Calculated properties

CaPd₂PSi (space group I4mm), with the lattice vectors of CaPd₂PAs by DFT-r2SCAN → density of states within about 0.2 eV of the Fermi level 0.421 states/eV per atom, Drude plasma energy (mean over directions) 4.222 eV, Drude plasma energy (in the basal plane) 3.728 eV, Drude plasma energy (along c) 5.068 eV, resistivity times mean free path, ρλ (mean over directions) 15.93 10⁻¹⁶ Ω m², resistivity times mean free path, ρλ (in the basal plane) 19.32 10⁻¹⁶ Ω m²